DFT results

A Hf atom (bonded to 4 O at 1.95 to 2.09 Å and 2 F at 2.11 to 2.24 Å; bonded to the added F; 0.6 Å into the amorphous HfO2 from the interface) at an O vacancy with added 2 F (charge 0; 0.8 Å into the amorphous HfO2 from the interface) in a stack of non-crystalline HfO₂ layer over a non-crystalline SiO₂ underlayer was studied in r2SCAN ΔSCF on HSE06 geometries (remark: atoms' shifts narrowly missed their lab check; one small model of the interface; includes a wider rearrangement of the stack; the frozen core made Hf's shifts 21% too large in test molecules), where its Hf 4f core-level shift with respect to the mean binding energy in the interior of a-HfO₂ without the defect equals 0.61 eV. Within r2SCAN ΔSCF on HSE06 geometries, a Hf atom (bonded to 6 O at 2.02 to 2.31 Å; 2.2 Å from the defect's centre; 1.3 Å into the amorphous HfO2 from the SiO2/HfO2 interface nearest the channel's upper face) at an O vacancy (charge +2; 0.1 Å into the amorphous HfO2 from the SiO2/HfO2 interface nearest the channel's upper face) in a stack of HfO2/SiO2 on Si(001) (remark: atoms' shifts narrowly missed their lab check; one small model of the interface; includes a wider rearrangement of the stack; atoms move off their sites; a final state kept from drawing electrons into an empty level; the frozen core made Hf's shifts 21% too large in test molecules) is found to have a Hf 4f core-level shift with respect to the mean binding energy in the interior of a-HfO₂ without the defect of 0.33 eV. Within HSE06 ΔSCF on r2SCAN geometries, W_Hf-C_O in monoclinic hafnium oxide (charge 0, on the O site with 3 Hf at 2.04 to 2.14 Å, atom: Hf with 6 O at 2.04 to 2.24 Å and 1 C at 2.20 Å, 2.2 Å from the defect) (remark: such values missed their lab check, which had only other elements; the frozen core may make Hf's shifts 10 to 20% too large) is found to have a Hf 4f core-level shift (CLS) referenced to the ideal bulk crystal of -0.41 eV. Within PBEsol ΔSCF on r2SCAN geometries, Hᵢ-La_Zr in HfZrO₄ (HZO) (Pc) (polar orthorhombic phase, Hf and Zr in alternate (001) planes, charge 0, atom: Hf with 7 O at 2.02 to 2.29 Å, 3.8 Å from the defect) (remark: such values missed their lab check, which had only other elements; the frozen core may make Hf's shifts 10 to 20% too large) is found to have a Hf 4f core-level shift (CLS) referenced to the ideal bulk crystal of -0.15 eV. Hf_La-Al_La in A-type lanthanum oxide (charge +1, atom: Hf with 6 O at 2.10 to 2.19 Å, part of the defect) was studied in r2SCAN ΔSCF (remark: such values missed their lab check, which had only other elements; the frozen core may make Hf's shifts 10 to 20% too large), where its Hf 4f core-level shift with respect to Hf_La in the +1 charge state equals 0.02 eV, its initial-state component of the Hf 4f XPS chemical shift, referenced to hafnium substituting for lanthanum in the +1 charge state equals 0.00 eV and its final-state relaxation contribution to the Hf 4f BE shift (reference: Hf on the La sublattice at charge +1) equals 0.02 eV. A Hf atom (bonded to 7 O at 2.03 to 2.57 Å; 3.7 Å from the defect's centre; 1.0 Å into the orthorhombic Hf0.5Zr0.5O2 from the interface) at an O vacancy with added 2 H (charge +4; 0.7 Å into the amorphous SiO2 from the interface) in a stack of orthorhombic Hf₀.₅Zr₀.₅O₂(100)/amorphous SiO₂ stack was studied in PBEsol ΔSCF on HSE06 geometries (remark: atoms' shifts narrowly missed their lab check; one small model of the interface; the alloy is an ordered stand-in; the passivant doesn't stay bonded at the defect; the frozen core made Hf's shifts 21% too large in test molecules), where its Hf 4f core-level shift relative to the same atom in the defect-free structure equals 1.27 eV, its initial-state contribution to the Hf 4f core-level shift relative to the same atom without the defect equals 1.36 eV and its final-state relaxation contribution to the Hf 4f BE shift vs. the same atom with no defect equals -0.09 eV. Within LAK ΔSCF on r2SCAN geometries, a Hf atom (bonded to 6 O at 2.00 to 2.34 Å and 1 Cl at 2.62 Å; bonded to the added Cl; 2.9 Å into the orthorhombic Hf0.5Zr0.5O2 from the electrode's outer plane that the polarization points towards) at interstitial Cl (1.5 Å into the orthorhombic Hf0.5Zr0.5O2 from the electrode's outer plane that the polarization points towards) in a stack of orthorhombic Hf0.5Zr0.5O2 between TiN(111) electrodes with 5.6 more O per nm² (remark: atoms' shifts narrowly missed their lab check; one small model of the interface; the oxide has a head-to-head domain wall; includes a wider rearrangement of the stack; atoms move off their sites; without the defect, a final state screened by an electron from the metal, up to 1 eV under the poorly screened one; a final state screened by an electron from the metal, up to 1 eV under the poorly screened one; the frozen core made Hf's shifts 21% too large in test molecules) is found to have a Hf 4f core-level shift relative to the same atom in the defect-free structure of -0.05 eV. C on Si's site next to Hf on Si's site in β-Si3N4 (P63/m) (charge 0, atom: Hf with 5 N at 2.00 to 2.37 Å, part of the defect) was studied in PBEsol ΔSCF on r2SCAN geometries (remark: such values missed their lab check, which had only other elements; the frozen core may make Hf's shifts 10 to 20% too large), where its Hf 4f core-level shift with respect to Hf_Si in the 0 charge state equals 0.29 eV.